Crystal, Symmetry, System, Theory, Remark, Result
antifluorite Rh2As, -, -, DFT (r2SCAN), -, plasma energy 6.3 eV; root mean square Fermi speed 0.83 ×10⁶ m/s; coupling weighted logarithmic mean phonon energy 17 meV; coupling weighted root mean square phonon energy 20 meV; lambda times mean square phonon energy 66 meV²; phonon energy below which half of lambda lies 16 meV
monoclinic Bi2AgSe3Cl, P21/m, -, r2SCAN+rVV10, -, highest phonon frequency 198 cm-1; highest longitudinal phonon frequency at gamma 197 cm-1; mean phonon frequency 104 cm-1; Debye temperature of the mean phonon frequency 200 K; widest phonon gap 0 cm-1; zero point energy 19.4 meV/atom
monoclinic Ga7ScN8, Cm, -, DFT (r2SCAN), -, highest polar longitudinal frequency 740 cm-1
orthorhombic Ti3SiO, Cmcm, -, DFT (r2SCAN), -, "rms displacement at 298 K (O, a) 0.069 Å; rms displacement at 298 K (O, b) 0.063 Å; rms displacement at 298 K (O, c) 0.063 Å"
tetragonal Pd2SmGe2, I4/mmm, -, DFT (r2SCAN), -, rms displacement along one axis at 0 K (Sm) 0.036 Å; rms displacement along one axis at 0 K (Pd) 0.041 Å; rms displacement along one axis at 0 K (Ge) 0.042 Å
rhombohedral TiGa2MgO6, R3, electrons, r2SCAN + SOC, -, Seebeck coefficient at 300 K (doping 1e+18 per cm³) -790 μV/K; Seebeck coefficient at 300 K (doping 1e+19 per cm³) -592 μV/K; Seebeck coefficient at 300 K (doping 1e+20 per cm³) -394 μV/K; Seebeck coefficient at 300 K (doping 1e+21 per cm³) -201 μV/K
CaZr(AsO4)2, I-4m2, -, DFT (r2SCAN), -, largest shear thickness coupling k2 3.1 %; largest clamped film e31f 0.59 C/m²; largest harvesting figure 3.4 GPa
AuGaO2, R-3m, -, DFT (r2SCAN), "may be too low, without LO-TO splitting", highest phonon frequency 710 cm-1
Sc2Te3, R-3, -, r2SCAN+rVV10, -, vibrational free energy (50 K) 24 meV/atom; vibrational free energy (100 K) 19 meV/atom; vibrational free energy (200 K) -5 meV/atom; vibrational free energy (298 K) -40 meV/atom; vibrational free energy (600 K) -192 meV/atom; vibrational free energy (1000 K) -453 meV/atom
Sr5V3O12F, P63/m, -, DFT (r2SCAN), -, mean on site force constant (Sr) 109 N/m; mean on site force constant (V) 841 N/m; mean on site force constant (O) 233 N/m; mean on site force constant (F) 61 N/m
Rb2CoCl4, Pnma, -, r2SCAN+U+rVV10, -, spontaneous polarisation 0.0 μC/cm²
AlSiO3(OH), P21/c, at 300 K, DFT (r2SCAN), -, median speed (heat carriers along the best direction) 5.5 km/s; median lifetime (heat carriers along the best direction) 6.2 ps
AgV2O6, P-1, -, DFT (r2SCAN), -, mean on site force constant (Ag) 177 N/m; mean on site force constant (V) 519 N/m; mean on site force constant (O) 225 N/m
rhombohedral Ni7Ca3B2, R-3m, -, DFT (r2SCAN), -, mean on site force constant (Ca) 94 N/m; mean on site force constant (Ni) 143 N/m; mean on site force constant (B) 182 N/m
monoclinic Mo2CuSbO8, C2/c, -, DFT (r2SCAN), -, energy above hull 4 meV/atom; cohesive energy 5.13 eV/atom; density 5.73 g/cm³; formation energy with spin-orbit coupling -1.756 eV/atom
trigonal Sr3As2, P-3m1, T/K = 300, r2SCAN+rVV10, -, frequency below which heat is carried in 100 nm grains (50%) 54 cm-1; frequency below which heat is carried in 100 nm grains (90%) 136 cm-1